Within rev-vdW-DF2 with HSE06 band edges, yttrium-site lead (Pb_Y) in trigonal YOF (μi = μi(pure element) for every species) (remark: not checked against measurements) is found to have a defect formation energy at mid-gap of 6.86 eV and a thermodynamically stable charge state at EF = E_VBM + Eg/2 of -1 e.
Tellurium-site oxygen (O_Te) in BiSbTe₃ [P2/m] (ordered alloy, Wyckoff 2n, coordinated by 1 Sb and 2 Bi at an average 3.04 Å, chemical potentials set to the elemental phases (all Δμ = 0)) was studied in r2SCAN+rVV10 with HSE06 band edges (remark: an unsure finite-size correction; a lower state may be missing; not checked against measurements), where its defect formation energy at mid-gap equals -0.69 eV and its thermodynamically stable charge state at EF = E_VBM + Eg/2 equals 0.00 e.
Gold in an interstitial position (Auᵢ) in rutile MgF₂ [P4₂/mnm] (μi = μi(pure element) for every species) was studied in r2SCAN with HSE06 band edges (remark: a lower state may be missing; not checked against measurements), where its defect formation energy at mid-gap equals 5.99 eV and its thermodynamically stable charge state at EF = E_VBM + Eg/2 equals 1 e.
Within r2SCAN+rVV10 with HSE06 band edges, carbon in an interstitial position (Cᵢ) in Al₂SbAs [P4̄m2] (ordered structure, atoms exchanged with the bulk elements) (remark: a lower state may be missing; not checked against measurements) is found to have a defect formation energy at mid-gap of 3.69 eV and a thermodynamically stable charge state at EF = E_VBM + Eg/2 of 0.00 e.
Within HSE06, carbon in an interstitial position (Cᵢ) in zircon (ZrSiO₄) (μi = μi(pure element) for every species) (remark: a lower state may be missing; not checked against measurements) is found to have a defect formation energy at mid-gap of 6.73 eV, a thermodynamically stable charge state at EF = E_VBM + Eg/2 of 2 e, a formation energy in the +4 charge state with the Fermi level at the valence band maximum of -4.74 eV, a formation energy in the +2 charge state with the Fermi level at the valence band maximum of 0.28 eV, a formation energy in the 0 charge state with the Fermi level at the valence band maximum of 6.75 eV and a formation energy in the -1 charge state with the Fermi level at the valence band maximum of 10.80 eV.
Sulfur-site bismuth (Bi_S) in rock-salt PbS (μi = μi(pure element) for every species) was studied in rev-vdW-DF2 with HSE06 band edges (remark: not checked against measurements), where its defect formation energy at mid-gap equals 2.31 eV and its thermodynamically stable charge state at EF = E_VBM + Eg/2 equals -1 e.
Zinc-site aluminum (Al_Zn) in MgZn₃Se₄ [P4̄3m] (ordered structure, atoms exchanged with the bulk elements) was studied in rev-vdW-DF2 with HSE06 band edges (remark: not checked against measurements), where its defect formation energy at mid-gap equals -0.53 eV and its thermodynamically stable charge state at EF = E_VBM + Eg/2 equals 1 e.
Within r2SCAN with HSE06 band edges, Si on O's site in rutile GeO2 [P42/mnm] (with the pure elements as reservoirs) (remark: an unsure finite-size correction; not checked against measurements) is found to have a defect formation energy at mid-gap of 3.86 eV and a thermodynamically stable charge state at EF = E_VBM + Eg/2 of 4 e.
Mn on Ta's site in ferroelectric LiTaO3 [R3c] (with the pure elements as reservoirs) was studied in r2SCAN with HSE06 band edges (remark: not checked against measurements), where its defect formation energy at mid-gap equals 5.19 eV and its thermodynamically stable charge state at EF = E_VBM + Eg/2 equals -1 e.
Oxygen-site arsenic (As_O) in cubic perovskite SrTiO₃ (μi = μi(pure element) for every species) was studied in HSE06 (remark: not checked against measurements), where its defect formation energy at mid-gap equals 4.68 eV, its thermodynamically stable charge state at EF = E_VBM + Eg/2 equals 5 e, its formation energy in the +5 charge state with the Fermi level at the valence band maximum equals -3.65 eV, its formation energy in the +3 charge state with the Fermi level at the valence band maximum equals 0.96 eV, its formation energy in the +1 charge state with the Fermi level at the valence band maximum equals 5.94 eV and its formation energy in the -1 charge state with the Fermi level at the valence band maximum equals 11.22 eV.
Within r2SCAN with HSE06 band edges, aluminum-site tin (Sn_Al) in InAlP₂ [P4̄m2] (μi = μi(pure element) for every species) (remark: not checked against measurements) is found to have a defect formation energy at mid-gap of 1.56 eV and a thermodynamically stable charge state at EF = E_VBM + Eg/2 of 1 e.
Al on Sr's site in Aurivillius-phase SrBi2Ta2O9 [Cmc21] (with the pure elements as reservoirs) was studied in r2SCAN with HSE06 band edges (remark: not checked against measurements), where its defect formation energy at mid-gap equals 1.85 eV and its thermodynamically stable charge state at EF = E_VBM + Eg/2 equals 1 e.
Within rev-vdW-DF2 with HSE06 band edges, interstitial O in Zn4SeS3 [P-43m] (an ordered alloy, with the pure elements as reservoirs) (remark: a lower state may be missing; not checked against measurements) is found to have a defect formation energy at mid-gap of 0.04 eV and a thermodynamically stable charge state at EF = E_VBM + Eg/2 of 0.00 e.
Magnesium-site boron (B_Mg) in MgZn₇Se₈ [F4̄3m] (ordered structure, atoms exchanged with the bulk elements) was studied in HSE06 (remark: not checked against measurements), where its defect formation energy at mid-gap equals 3.28 eV, its thermodynamically stable charge state at EF = E_VBM + Eg/2 equals 1 e and its formation energy in the +1 charge state with the Fermi level at the valence band maximum equals 2.03 eV.
Magnesium-site molybdenum (Mo_Mg) in MgZnSe₂ [P4̄m2] (ordered structure, atoms exchanged with the bulk elements) was studied in rev-vdW-DF2 with HSE06 band edges (remark: not checked against measurements), where its defect formation energy at mid-gap equals 4.43 eV and its thermodynamically stable charge state at EF = E_VBM + Eg/2 equals 1 e.
Aluminum-site erbium (Er_Al) in In₃AlAs₄ [P4̄3m] (ordered structure, atoms exchanged with the bulk elements) was studied in rev-vdW-DF2 with HSE06 band edges (remark: the guest's 4f shell is frozen; not checked against measurements), where its defect formation energy at mid-gap equals -0.28 eV and its thermodynamically stable charge state at EF = E_VBM + Eg/2 equals 0.00 e.
Within rev-vdW-DF2 with HSE06 band edges, magnesium-site molybdenum (Mo_Mg) in Mg₃CdTe₄ [P4̄3m] (ordered structure, atoms exchanged with the bulk elements) (remark: not checked against measurements) is found to have a defect formation energy at mid-gap of 4.59 eV and a thermodynamically stable charge state at EF = E_VBM + Eg/2 of 1 e.
Aluminum-site gallium (Ga_Al) in Al₄Sb₃As [P4̄3m] (ordered structure, atoms exchanged with the bulk elements) was studied in rev-vdW-DF2 with HSE06 band edges (remark: not checked against measurements), where its defect formation energy at mid-gap equals 0.18 eV and its thermodynamically stable charge state at EF = E_VBM + Eg/2 equals 0.00 e.
Argon in an interstitial position (Arᵢ) in alpha-BeO (μi = μi(pure element) for every species) was studied in HSE06 (remark: a lower state may be missing; not checked against measurements), where its defect formation energy at mid-gap equals 12.72 eV, its thermodynamically stable charge state at EF = E_VBM + Eg/2 equals 0.00 e, its formation energy in the 0 charge state with the Fermi level at the valence band maximum equals 12.72 eV, its formation energy in the -2 charge state with the Fermi level at the valence band maximum equals 28.50 eV and its formation energy in the -4 charge state with the Fermi level at the valence band maximum equals 46.80 eV.